* VNiTe5 (space group Cmcm): r²SCAN+rVV10 principal component of the electric field gradient at the nickel site -1.13 ×10²¹ V/m², (V_xx − V_yy)/V_zz at the Ni site 0.58, Ni quadrupolar coupling magnitude 4.44 MHz, highest zero-field quadrupole resonance frequency of the Ni nuclei 2.34 MHz, principal component of the electric field gradient at the vanadium site 0.81 ×10²¹ V/m², (V_xx − V_yy)/V_zz at the V site 0.84
* CeK2I6 (space group R-3): r²SCAN+rVV10 principal component of the electric field gradient at the potassium site 0.69 ×10²¹ V/m², (V_xx − V_yy)/V_zz at the K site 0.00, K quadrupolar coupling magnitude 1.01 MHz, highest zero-field quadrupole resonance frequency of the K nuclei 0.506 MHz, principal component of the electric field gradient at the cerium site 2.12 ×10²¹ V/m², (V_xx − V_yy)/V_zz at the Ce site 0.00